1. the reaction CH3OH* + Br* → CH3O* + HBr* on Mo(321) precovered with 6.3 Br per nm², 1.11 nm² cell: rev-vdW-DF2 d(O–H) at the transition state for the bond being cleaved 1.15 Å, transition-state H–Br distance for the bond being formed 1.76 Å, imaginary frequency of the transition state (magnitude, rigid slab) 45 cm-1, net charge on the adsorbate at the saddle point (Bader partitioning) -0.64 e, ZPE difference between transition state and initial state -0.09 eV